Compound & Case & Method & Remark & Shortest bond length Zr-O [Å] & Longest bond length Zr-O [Å] & Bond length Zr-S (to the adsorbate) [Å] \\
\hline
surface-hydroxylated m-ZrO2(-111) (4.5 OH_br/nm²) & surface Zr atom (bonded to 6 O, and to S of the adsorbate; 1.2 Å below the adsorbate-free surface's top heavy atom) beside reacted PhSH (split into C6H5S (on Zr) and H (on O)), at a coverage of 0.75/nm² & r2SCAN+rVV10 & other products may be lower & 2.07 & 2.27 & 2.73 \\